| Compound | Functional | Remark | Result |
|---|---|---|---|
| MoO$_{2}$Cl(a) → MoO$_{2}$(a) + Cl(a) on the Mo(111) facet | rev-vdW-DF2 | this method missed its lab check | barrier height from the adsorbed reactant to the transition state 0.26 eV |
| AlH$_{3}$F(a) → AlH$_{3}$(a) + F(a) on the Ru(0001) facet | RPBE//rev-vdW-DF2 | - | barrier height from the adsorbed reactant to the transition state 2.16 eV |
| the reaction (CH3)2NNH2* → N(CH3)2* + NH2* on Rh(111) | RPBE//rev-vdW-DF2 | - | barrier height from the adsorbed reactant to the transition state 0.33 eV; apparent activation energy relative to the gas-phase reactant -0.03 eV |
| SiCH3(ads) → CH3(ads) + Si(ads) on the Ir(111) surface | RPBE//rev-vdW-DF2 | - | barrier height from the adsorbed reactant to the transition state 1.72 eV |